Sc2CrH6 [Fm-3m] | r2SCAN shifted to the HSE06 gap | α_direct at λ = 589 nm 17 per μm | ideal solar conversion efficiency of a 0.5 micron thick PV cell without phonon-assisted absorption 30.6 %
erbium ruthenate [Fd-3m] | r2SCAN shifted to the HSE06 gap | α_direct at λ = 589 nm 9.7 per μm | ideal solar conversion efficiency of a 0.5 micron thick PV cell without phonon-assisted absorption 21.3 %